Simulation summary

r2SCAN ΔSCF on r2SCAN+rVV10 geometries run on bare Mo(110), surface Mo atom (bonded to 10 Mo, and to N of the adsorbate; level with the adsorbate-free surface's top heavy atom; one of 2 alike) beside reacted NF3 (split into N (on Mo) and 3 × F (on Mo)), coverage 0.89 per nm² (remark: its lab check passed, but had no case like this; other products may be lower) finished: EB(Mo 3d5/2) (EF = 0, calibrated to one experimental line) = 227.93 eV, ΔBE(Mo 3d5/2) vs. the substrate peak = 0.03 eV, Mo 3d5/2 initial-state shift vs. the substrate line = 0.09 eV, final-state relaxation term in BE(Mo 3d5/2) − BE(substrate Mo 3d5/2) = -0.06 eV